Calculated properties

Crystal; Space group; Method; Remark; Result
Mn8Sr3B6; Fmmm, #69; PBE; -; largest spin moment on one atom 2.460 μB
Zr2PbBaO6; Pmm2, #25; PBEsol; -; static dielectric constant 72.8
TaNbAl6; C2/m; PBEsol; -; formation energy -0.38 eV per atom
TaYP2Cl2; P-6m2, #187; r²SCAN+D3(BJ); doubtful; density of states within about 0.2 eV of the Fermi level 0.623 states/eV per atom